DFT results

1. Ag2MgInTe4 [I-4]: r2SCAN+rVV10 tellurium 5s band centre (filled states only, Fermi level at zero) -10.75 eV, electron occupation of the 5p subshell per tellurium atom 4.7, tellurium 5p band centre (filled states only, Fermi level at zero) -2.13 eV
2. La2ScAs2 [P4/mbm]: r2SCAN+rVV10 arsenic 4s band centre (filled states only, Fermi level at zero) -10.97 eV, electron occupation of the 4p subshell per arsenic atom 3.7, arsenic 4p band centre (filled states only, Fermi level at zero) -3.10 eV
3. Tl12PoS5 [C2/m]: r2SCAN+rVV10 sulfur 3p band centre (filled states only, Fermi level at zero) -3.06 eV
4. EuNi2P4 [Fddd]: r2SCAN phosphorus 3p band centre (filled states only, Fermi level at zero) -4.87 eV
5. Sc4GeC2Sb [P-6m2]: r2SCAN carbon 2p band centre (filled states only, Fermi level at zero) -2.11 eV, electron occupation of the 5s subshell per antimony atom 1.7, antimony 5s band centre (filled states only, Fermi level at zero) -9.63 eV, electron occupation of the 5p subshell per antimony atom 3.6, antimony 5p band centre (filled states only, Fermi level at zero) -3.17 eV
6. PaHSeCl [R3m]: r2SCAN+rVV10 selenium 4p band centre (filled states only, Fermi level at zero) -3.12 eV, electron occupation of the 3p subshell per chlorine atom 5.2, chlorine 3p band centre (filled states only, Fermi level at zero) -5.81 eV
7. AmSe2I2 [P-1]: r2SCAN+rVV10 iodine 5p band centre (filled states only, Fermi level at zero) -1.95 eV
8. Ba2GaSe4 [P21/m]: r2SCAN+rVV10 selenium 4p band centre (filled states only, Fermi level at zero) -2.09 eV
9. ThSiTe [I4/mmm]: r2SCAN+rVV10 tellurium 5s band centre (filled states only, Fermi level at zero) -11.31 eV, electron occupation of the 5p subshell per tellurium atom 4.3, tellurium 5p band centre (filled states only, Fermi level at zero) -3.02 eV
10. KCeInSe3 [P21/m]: r2SCAN+rVV10 indium 5s band centre (filled states only, Fermi level at zero) -5.11 eV, electron occupation of the 5p subshell per indium atom 1.7, electron occupation of the 4p subshell per selenium atom 4.6, selenium 4p band centre (filled states only, Fermi level at zero) -2.45 eV
11. Ag6ThBr12 [R-3]: r2SCAN+rVV10 bromine 4p band centre (filled states only, Fermi level at zero) -2.56 eV
12. LiPbMnCl6 [P-31c]: r2SCAN+U chlorine 3p band centre (filled states only, Fermi level at zero) -2.19 eV
13. In2GaBi2 [Ibam]: r2SCAN+rVV10 gallium 4p band centre (filled states only, Fermi level at zero) -3.95 eV, electron occupation of the 6s subshell per bismuth atom 1.8, bismuth 6s band centre (filled states only, Fermi level at zero) -10.64 eV, electron occupation of the 6p subshell per bismuth atom 3.0, bismuth 6p band centre (filled states only, Fermi level at zero) -2.70 eV
14. Hf4Ti2Ga3C3 [C2/c]: r2SCAN gallium 4p band centre (filled states only, Fermi level at zero) -2.38 eV, electron occupation of the 2p subshell per carbon atom 3.3, carbon 2p band centre (filled states only, Fermi level at zero) -3.47 eV
15. Rb2PuZrTe4 [P2/m]: r2SCAN+rVV10 zirconium 4d band centre (filled states only, Fermi level at zero) -2.83 eV, electron occupation of the 5s subshell per tellurium atom 1.7, tellurium 5s band centre (filled states only, Fermi level at zero) -11.34 eV, electron occupation of the 5p subshell per tellurium atom 4.7, tellurium 5p band centre (filled states only, Fermi level at zero) -2.98 eV
16. AgMgIn4Se8 [R3m]: r2SCAN+rVV10 selenium 4p band centre (filled states only, Fermi level at zero) -2.21 eV
17. ZrInBi [P4/nmm]: r2SCAN+rVV10 bismuth 6s band centre (filled states only, Fermi level at zero) -11.05 eV, electron occupation of the 6p subshell per bismuth atom 3.4, bismuth 6p band centre (filled states only, Fermi level at zero) -2.71 eV
18. PdGaSb [F-43m]: r2SCAN antimony 5s band centre (filled states only, Fermi level at zero) -9.67 eV, electron occupation of the 5p subshell per antimony atom 3.2, antimony 5p band centre (filled states only, Fermi level at zero) -3.86 eV
19. Ba2SnSbTe5 [Cmc21]: r2SCAN+rVV10 antimony 5s band centre (filled states only, Fermi level at zero) -9.46 eV, electron occupation of the 5p subshell per antimony atom 2.7, electron occupation of the 5s subshell per tellurium atom 1.8, tellurium 5s band centre (filled states only, Fermi level at zero) -11.43 eV, electron occupation of the 5p subshell per tellurium atom 4.7, tellurium 5p band centre (filled states only, Fermi level at zero) -2.83 eV
20. U3Rh3Sb4 [I-43d]: r2SCAN antimony 5s band centre (filled states only, Fermi level at zero) -9.63 eV, electron occupation of the 5p subshell per antimony atom 3.2, antimony 5p band centre (filled states only, Fermi level at zero) -3.05 eV
21. Ca2Rh4InAs3 [P-4m2]: r2SCAN arsenic 4s band centre (filled states only, Fermi level at zero) -12.03 eV, electron occupation of the 4p subshell per arsenic atom 3.7, arsenic 4p band centre (filled states only, Fermi level at zero) -4.35 eV
22. LaFeP2 [P4/nmm]: r2SCAN phosphorus 3p band centre (filled states only, Fermi level at zero) -3.65 eV
23. La4PSe3 [Cmmm]: r2SCAN+rVV10 selenium 4p band centre (filled states only, Fermi level at zero) -4.32 eV
24. Y5Sb4Te [I4/m]: r2SCAN+rVV10 tellurium 5s band centre (filled states only, Fermi level at zero) -12.52 eV, electron occupation of the 5p subshell per tellurium atom 4.6, tellurium 5p band centre (filled states only, Fermi level at zero) -4.19 eV